First-principles data

| Formula | Space group | System | Functional | Remark | Result |
|---|---|---|---|---|---|
| CrGaO$_{3}$ | R32 | (0001) plane strained biaxially by +2.25% | GGA-PBE | - | max. atomic spin moment m$_{s}$ 2.953 Bohr magnetons |
| CoRu$_{2}$O$_{4}$ | Fd-3m | - | WC | doubtful: it includes the strain energy of another functional's geometry | ΔE$_{f}$ -0.79 eV per atom |